First-principles data

Task: estimate the HSE06 (with PBE's spin-orbit coupling added) result for trigonal IrAu₃I₆ [P312, No. 149] (gap: HSE06, wavelength: 589, thickness: 500).
Answer: calculated direct–fundamental bandgap difference ΔEg with spin-orbit coupling (SOC) 0.27 eV

Task: estimate the HSE06 (with PBE's spin-orbit coupling added) result for rhombohedral IrTe₆Br₃ [R3̄c, No. 167] (gap: HSE06, wavelength: 589, thickness: 500).
Answer: calculated direct–fundamental bandgap difference ΔEg with spin-orbit coupling (SOC) 0.28 eV